AM05 gives α-Sr2VO4 (I4/mmm) a density of states within about 0.2 eV of the Fermi level of 0.320 states/eV per atom, a spin polarisation near the Fermi level of 80.11 % and a largest spin moment on one atom of 0.697 μB.
GGA-PBEsol predicts that a film with its surfaces parallel to the (100) planes of calcium palladium arsenide CaPd2As2 (~9 Å thick, indexed on the ordered crystal's axes, outermost As replaced by P) (remark: doubtful) has a density of states within about 0.2 eV of the Fermi level of 0.476 states/eV per atom.
PBE+D3(BJ) gives a two-dimensional (2D) nanosheet of rhombohedral AuBiAsBr (R3m) (thickness of 2 layers) a density of states within about 0.2 eV of the Fermi level of 0.159 states/eV per atom.
optB86b-vdW predicts that the (100) surface of TiMo (Cmmm) (11.1 Å film) has a density of states within about 0.2 eV of the Fermi level of 1.380 states/eV per atom.
WC predicts that the (0001) surface plane of corundum-type Ti2O3 (R-3c) (6.9 Å thin film) has a density of states within about 0.2 eV of the Fermi level of 1.191 states/eV per atom.
GGA-PBEsol predicts that hexagonal close-packed Al has a density of states within about 0.2 eV of the Fermi level of 0.413 states/eV per atom and a mean Fermi velocity of 15.21 10⁵ m/s.
GGA-PBE gives hexagonal tantalum niobium carbide TaNbC2 (P-6m2) a density of states within about 0.2 eV of the Fermi level of 0.394 states/eV per atom, a shear modulus (Hill average) of 141.1 GPa, a Young's modulus (Hill average) of 367.4 GPa, an elastic constant C11 of 572.4 GPa, an elastic constant C12 of 184.6 GPa and an elastic constant C13 of 169.0 GPa.
AM05 gives trigonal GaAlNAs (P3m1) a density of states within about 0.2 eV of the Fermi level of 0.102 states/eV per atom.
GGA-PBEsol predicts that orthorhombic cobalt nickel silicide CoNiSi2 (Pmc21) has a density of states within about 0.2 eV of the Fermi level of 0.324 states/eV per atom.
LDA (VWN) predicts that hexagonal intermetallic RuPt (P-6m2) has a density of states within about 0.2 eV of the Fermi level of 1.383 states/eV per atom and a mean Fermi velocity of 3.597 10⁵ m/s.
optB86b-vdW gives a two-dimensional (2D) nanosheet of orthorhombic tungsten molybdenum telluride WMoTe4 (Pmn21) (thickness of 2 layers) a density of states within about 0.2 eV of the Fermi level of 0.237 states/eV per atom.
GGA-PBEsol gives the (010) surface plane of orthorhombic intermetallic MoPt2 (Immm) (5.9 Å thin film) a density of states within about 0.2 eV of the Fermi level of 1.358 states/eV per atom.
GGA-PBEsol predicts that the (111) surface plane of δ-TiH2 (10.2 Å thin film) has a density of states within about 0.2 eV of the Fermi level of 0.755 states/eV per atom.
GGA-PBEsol predicts that the (11-20) surface plane of rhombohedral Si2CGe (R3m) (8.4 Å thin film) has a density of states within about 0.2 eV of the Fermi level of 0.284 states/eV per atom.
GGA-PBE predicts that beta-MoGe2 has a density of states within about 0.2 eV of the Fermi level of 0.226 states/eV per atom and a mean Fermi velocity of 3.972 10⁵ m/s.
GGA-PBE predicts that the (100) surface of NbWSi4 (C2/m) (16.1 Å film) has a density of states within about 0.2 eV of the Fermi level of 0.448 states/eV per atom.
r²SCAN gives the (10-10) surface plane of hcp Hf (P63/mmc) (5.5 Å thin film) a density of states within about 0.2 eV of the Fermi level of 1.437 states/eV per atom.
GGA-PBE gives the (11-20) surface plane of hexagonal zirconium molybdenum phosphide ZrMoP2 (P-6m2) (6.6 Å thin film) a density of states within about 0.2 eV of the Fermi level of 0.710 states/eV per atom.
r²SCAN predicts that the (0001) surface plane of trigonal europium cadmium arsenide EuCd2As2 (P-3m1) (14.2 Å thin film) (remark: doubtful) has a density of states within about 0.2 eV of the Fermi level of 0.108 states/eV per atom and a spin polarisation near the Fermi level of 81.85 %.
revPBE predicts that a film with its surfaces parallel to the (110) planes of intermetallic Ti2HgSn (thickness ≈ 7 Å, indexed as {101} in the underlying tetragonal cell) has a density of states within about 0.2 eV of the Fermi level of 1.306 states/eV per atom.
GGA-PBE predicts that orthorhombic cobalt nickel boride CoNiB2 (Pmc21) has a density of states within about 0.2 eV of the Fermi level of 0.595 states/eV per atom.
LDA predicts that a film with its surfaces parallel to the (311) planes of Pd (~10 Å thick) has a density of states within about 0.2 eV of the Fermi level of 2.148 states/eV per atom.
GGA-PBEsol gives the (11-20) surface plane of trigonal intermetallic Nb2CoCuSn2 (P3m1) (6.5 Å thin film) a density of states within about 0.2 eV of the Fermi level of 0.795 states/eV per atom.
GGA-PBEsol gives a film with its surfaces parallel to the (001) planes of Mo (approx. thickness 8 Å, W instead of the outermost Mo) a density of states within about 0.2 eV of the Fermi level of 1.305 states/eV per atom.
vdW-DF2 predicts that the (100) surface plane of orthorhombic cobalt phosphide CoP (Pnma) (5.0 Å thin film) has a density of states within about 0.2 eV of the Fermi level of 0.932 states/eV per atom.
WC gives the (001) surface plane of monoclinic intermetallic MgPt2Al (P21) (14.9 Å thin film) (remark: doubtful) a density of states within about 0.2 eV of the Fermi level of 0.338 states/eV per atom.
GGA-PBE gives the (110) surface of Fe2PtCo (Pmmm) (8.5 Å film) a density of states within about 0.2 eV of the Fermi level of 0.847 states/eV per atom, a spin polarisation near the Fermi level of -61.60 % and a largest spin moment on one atom of 3.042 μB.
GGA-PBE gives a film with its surfaces parallel to the (001) planes of titanium silicide TiSi2 (~11 Å thick) a density of states within about 0.2 eV of the Fermi level of 0.585 states/eV per atom.
GGA-PBEsol gives the (100) surface plane of orthorhombic tungsten tantalum silicide WTaSi4 (Cmmm) (9.2 Å thin film) a density of states within about 0.2 eV of the Fermi level of 0.540 states/eV per atom.
r²SCAN predicts that the (11-20) surface plane of hexagonal niobium chromium aluminum carbide NbCrAlC (P-6m2) (4.5 Å thin film) has a density of states within about 0.2 eV of the Fermi level of 0.775 states/eV per atom.
r²SCAN predicts that the (100) surface plane of tetragonal palladium sulfide Pd4S (P-421c) (7.6 Å thin film) has a density of states within about 0.2 eV of the Fermi level of 0.552 states/eV per atom.
GGA-PBEsol gives the (101) surface of PtAu (P4/mmm) (6.4 Å film) a density of states within about 0.2 eV of the Fermi level of 1.064 states/eV per atom.